First-principles data

r2SCAN (Freysoldt) gives lone Zr in HfO2, 2 nm on 1.6 nm of SiO2 with a dipole of +0.3 V a binding energy of 0.000 eV, a log10 of the threshold drift in mV of -0.645, a log10 of the gate leakage in A/cm² of -4.62 and a log10 of the telegraph noise in µV of 1.86.